{"compound": "orthorhombic CuSi₃", "space_group": "#65", "method": "DFT-r2SCAN", "formation energy per atom [eV atom⁻¹]": 0.05}
{"compound": "HfIrAl", "space_group": "Pnma", "method": "DFT-r2SCAN", "formation energy per atom [eV atom⁻¹]": -1.03}
{"compound": "Cr2Ga3Si", "space_group": "P4mm", "method": "DFT-r2SCAN", "formation energy per atom [eV atom⁻¹]": -0.08}
{"compound": "orthorhombic HfPdSi", "space_group": "#62", "method": "DFT-r2SCAN", "formation energy per atom [eV atom⁻¹]": -0.98}
{"compound": "orthorhombic TiV₃Pd₈", "space_group": "#47", "method": "DFT-r2SCAN", "formation energy per atom [eV atom⁻¹]": -0.39}
{"compound": "triclinic CuFeCrO₃", "space_group": "#2", "method": "r2SCAN+U", "formation energy per atom [eV atom⁻¹]": -1.61}
{"compound": "orthorhombic HgCdO₂", "space_group": "#58", "method": "r2SCAN+rVV10", "formation energy per atom [eV atom⁻¹]": -0.83}
{"compound": "orthorhombic Tl₂MoSe₄", "space_group": "#62", "method": "DFT-r2SCAN", "formation energy per atom [eV atom⁻¹]": -0.48}
{"compound": "monoclinic Ag₂IrGa", "space_group": "#11", "system": "spin-unpolarized", "method": "DFT-r2SCAN", "formation energy per atom [eV atom⁻¹]": -0.21}
{"compound": "AgAu2BiO", "space_group": "P1", "method": "r2SCAN+rVV10", "formation energy per atom [eV atom⁻¹]": -0.43}
{"compound": "orthorhombic K₃PdO₂", "space_group": "#62", "method": "DFT-r2SCAN", "formation energy per atom [eV atom⁻¹]": -1.04}
{"compound": "tetragonal Sm₂MnCo₃Si₄", "space_group": "#115", "method": "DFT-r2SCAN", "formation energy per atom [eV atom⁻¹]": -0.69}
{"compound": "Y2IrO5", "space_group": "C2/c", "method": "DFT-r2SCAN", "formation energy per atom [eV atom⁻¹]": -2.71}
{"compound": "orthorhombic Ta₇B₂", "space_group": "#59", "method": "DFT-r2SCAN", "formation energy per atom [eV atom⁻¹]": -0.39}
{"compound": "orthorhombic CuNi₄Se₅", "space_group": "#63", "method": "r2SCAN+rVV10", "formation energy per atom [eV atom⁻¹]": -0.30}
{"compound": "cubic Mn₂CuHg", "space_group": "#225", "method": "DFT-r2SCAN", "formation energy per atom [eV atom⁻¹]": 0.06}